{"compound": "Fe2RuIr9", "space_group": "P4/mmm", "method": "r2SCAN", "E_form [eV atom⁻¹]": -0.08}
{"compound": "Ta2Rh3Ir3", "space_group": "Pmmm", "method": "r2SCAN", "E_form [eV atom⁻¹]": -0.71}
{"compound": "Nb2Rh2GaSb", "space_group": "I-42d", "method": "r2SCAN", "E_form [eV atom⁻¹]": -0.62}
{"compound": "PbMn2Br6", "space_group": "C2/m", "method": "r2SCAN+U+rVV10", "E_form [eV atom⁻¹]": -1.16}
{"compound": "La2ScSi2", "space_group": "P4/mbm", "method": "r2SCAN", "E_form [eV atom⁻¹]": -0.75}
{"compound": "Sc5Ga2As", "space_group": "Amm2", "method": "r2SCAN", "E_form [eV atom⁻¹]": -0.84}
{"compound": "Hf2IrAl3", "space_group": "R-3m", "method": "r2SCAN", "E_form [eV atom⁻¹]": -0.78}
{"compound": "KLuGeS3", "space_group": "P21/m", "method": "r2SCAN+rVV10", "E_form [eV atom⁻¹]": -1.51}
{"compound": "Yb(BH4)2", "space_group": "Fddd", "method": "r2SCAN", "E_form [eV atom⁻¹]": -0.39}
{"compound": "TaRu3", "space_group": "I4/mmm", "method": "r2SCAN", "E_form [eV atom⁻¹]": -0.18}
{"compound": "Sc3Te2", "space_group": "Pnma", "method": "r2SCAN", "E_form [eV atom⁻¹]": -1.09}
{"compound": "(O2)ZrF5", "space_group": "Cmmm", "method": "r2SCAN+rVV10", "E_form [eV atom⁻¹]": -2.53}